MgMnP2O7 (space group C2) / r2SCAN+U / thermal-conductivity-weighted median phonon mean free path Λ50 at room temperature (Boltzmann transport, r2SCAN with Hubbard U) 2.9 nm / four-phonon contribution to the total scattering rate of heat-carrying phonons at room temperature (BTE, r2SCAN+U) 24.3 %
Ni2Ge3O8 (space group C2/m) / r2SCAN+U / thermal-conductivity-weighted median phonon mean free path Λ50 at room temperature (Boltzmann transport, r2SCAN with Hubbard U) 102.3 nm / four-phonon contribution to the total scattering rate of heat-carrying phonons at room temperature (BTE, r2SCAN+U) 3.0 % / r2SCAN+U lattice thermal conductivity at room temperature for a grain size of 50 nm, normalized to the bulk value 39.1 %
Fe2LiF6 (space group P4_2nm) / r2SCAN+U / thermal-conductivity-weighted median phonon mean free path Λ50 at room temperature (Boltzmann transport, r2SCAN with Hubbard U) 11.8 nm / four-phonon contribution to the total scattering rate of heat-carrying phonons at room temperature (BTE, r2SCAN+U) 8.8 %
tetragonal MoNiSr2O6 / r2SCAN+U / thermal-conductivity-weighted median phonon mean free path Λ50 at room temperature (Boltzmann transport, r2SCAN with Hubbard U) 3.1 nm / four-phonon contribution to the total scattering rate of heat-carrying phonons at room temperature (BTE, r2SCAN+U) 17.7 %
BaV3O8 (space group P21/m) / r2SCAN+U / thermal-conductivity-weighted median phonon mean free path Λ50 at room temperature (Boltzmann transport, r2SCAN with Hubbard U) 1.2 nm / four-phonon contribution to the total scattering rate of heat-carrying phonons at room temperature (BTE, r2SCAN+U) 24.1 % / r2SCAN+U lattice thermal conductivity at room temperature for a grain size of 50 nm, normalized to the bulk value 93.8 %
Mn3Ni34O40 (space group I4/mmm) / r2SCAN+U / thermal-conductivity-weighted median phonon mean free path Λ50 at room temperature (Boltzmann transport, r2SCAN with Hubbard U) 163.2 nm / four-phonon contribution to the total scattering rate of heat-carrying phonons at room temperature (BTE, r2SCAN+U) 3.5 %
CoBaTeO6 (space group P312) / r2SCAN+U / thermal-conductivity-weighted median phonon mean free path Λ50 at room temperature (Boltzmann transport, r2SCAN with Hubbard U) 26.5 nm / four-phonon contribution to the total scattering rate of heat-carrying phonons at room temperature (BTE, r2SCAN+U) 4.9 %
Cu2Ca3O5 (space group Immm) / r2SCAN+U / thermal-conductivity-weighted median phonon mean free path Λ50 at room temperature (Boltzmann transport, r2SCAN with Hubbard U) 10.5 nm / four-phonon contribution to the total scattering rate of heat-carrying phonons at room temperature (BTE, r2SCAN+U) 11.4 %
BiNiO5As (space group P-1) / r2SCAN+U / thermal-conductivity-weighted median phonon mean free path Λ50 at room temperature (Boltzmann transport, r2SCAN with Hubbard U) 52.5 nm / four-phonon contribution to the total scattering rate of heat-carrying phonons at room temperature (BTE, r2SCAN+U) 5.7 %
SrZnMnP2O8 (space group P-1) / r2SCAN+U / thermal-conductivity-weighted median phonon mean free path Λ50 at room temperature (Boltzmann transport, r2SCAN with Hubbard U) 22.8 nm / four-phonon contribution to the total scattering rate of heat-carrying phonons at room temperature (BTE, r2SCAN+U) 8.0 %
CrZrO4 (space group C2/c) / r2SCAN+U / thermal-conductivity-weighted median phonon mean free path Λ50 at room temperature (Boltzmann transport, r2SCAN with Hubbard U) 20.0 nm / four-phonon contribution to the total scattering rate of heat-carrying phonons at room temperature (BTE, r2SCAN+U) 4.4 %
CrAlCa2O5 (space group Ima2) / r2SCAN+U / thermal-conductivity-weighted median phonon mean free path Λ50 at room temperature (Boltzmann transport, r2SCAN with Hubbard U) 24.0 nm / four-phonon contribution to the total scattering rate of heat-carrying phonons at room temperature (BTE, r2SCAN+U) 13.2 %
NiY2BaO5 (space group Immm) / r2SCAN+U / thermal-conductivity-weighted median phonon mean free path Λ50 at room temperature (Boltzmann transport, r2SCAN with Hubbard U) 7.5 nm / four-phonon contribution to the total scattering rate of heat-carrying phonons at room temperature (BTE, r2SCAN+U) 12.1 %
MnSn2O6 (space group P42/mnm) / r2SCAN+U / thermal-conductivity-weighted median phonon mean free path Λ50 at room temperature (Boltzmann transport, r2SCAN with Hubbard U) 108.8 nm / four-phonon contribution to the total scattering rate of heat-carrying phonons at room temperature (BTE, r2SCAN+U) 3.2 %
MnAs2O6 (space group P-31m) / r2SCAN+U / thermal-conductivity-weighted median phonon mean free path Λ50 at room temperature (Boltzmann transport, r2SCAN with Hubbard U) 33.3 nm / four-phonon contribution to the total scattering rate of heat-carrying phonons at room temperature (BTE, r2SCAN+U) 5.9 %
SrZnVP2O8 (space group P-1) / r2SCAN+U / thermal-conductivity-weighted median phonon mean free path Λ50 at room temperature (Boltzmann transport, r2SCAN with Hubbard U) 40.4 nm / four-phonon contribution to the total scattering rate of heat-carrying phonons at room temperature (BTE, r2SCAN+U) 7.0 %
NiMgGe2O6 (space group C2/c) / r2SCAN+U / thermal-conductivity-weighted median phonon mean free path Λ50 at room temperature (Boltzmann transport, r2SCAN with Hubbard U) 99.1 nm / four-phonon contribution to the total scattering rate of heat-carrying phonons at room temperature (BTE, r2SCAN+U) 2.9 % / r2SCAN+U lattice thermal conductivity at room temperature for a grain size of 50 nm, normalized to the bulk value 43.2 %
VCr2Li3O6 (space group C2/m) / r2SCAN+U / thermal-conductivity-weighted median phonon mean free path Λ50 at room temperature (Boltzmann transport, r2SCAN with Hubbard U) 19.8 nm / four-phonon contribution to the total scattering rate of heat-carrying phonons at room temperature (BTE, r2SCAN+U) 11.3 %
CrAgO4 (space group P-1) / r2SCAN+U / thermal-conductivity-weighted median phonon mean free path Λ50 at room temperature (Boltzmann transport, r2SCAN with Hubbard U) 12.4 nm / four-phonon contribution to the total scattering rate of heat-carrying phonons at room temperature (BTE, r2SCAN+U) 22.2 %
Sc2Cu2Ba4O9 (space group Fmmm) / r2SCAN+U / thermal-conductivity-weighted median phonon mean free path Λ50 at room temperature (Boltzmann transport, r2SCAN with Hubbard U) 16.8 nm / four-phonon contribution to the total scattering rate of heat-carrying phonons at room temperature (BTE, r2SCAN+U) 9.8 % / r2SCAN+U lattice thermal conductivity at room temperature for a grain size of 50 nm, normalized to the bulk value 71.8 %
VTi2O4 (space group Fdd2) / r2SCAN+U / thermal-conductivity-weighted median phonon mean free path Λ50 at room temperature (Boltzmann transport, r2SCAN with Hubbard U) 40.4 nm / 4ph share of the scattering rate of heat-carrying phonons (r2SCAN+U, 300 K) 2.8 %
VMn2O5 (space group C2/c) / r2SCAN+U / thermal-conductivity-weighted median phonon mean free path Λ50 at room temperature (Boltzmann transport, r2SCAN with Hubbard U) 7.9 nm / four-phonon contribution to the total scattering rate of heat-carrying phonons at room temperature (BTE, r2SCAN+U) 13.0 %
Pt3NiO6 (space group Pbam) / r2SCAN+U / thermal-conductivity-weighted median phonon mean free path Λ50 at room temperature (Boltzmann transport, r2SCAN with Hubbard U) 118.7 nm / four-phonon contribution to the total scattering rate of heat-carrying phonons at room temperature (BTE, r2SCAN+U) 4.5 % / enhancement of lattice thermal conductivity by isotopic purification at room temperature (r2SCAN+U) 1.62 %
NiMnP2O7 (space group C2) / r2SCAN+U / thermal-conductivity-weighted median phonon mean free path Λ50 at room temperature (Boltzmann transport, r2SCAN with Hubbard U) 4.6 nm / four-phonon contribution to the total scattering rate of heat-carrying phonons at room temperature (BTE, r2SCAN+U) 25.6 %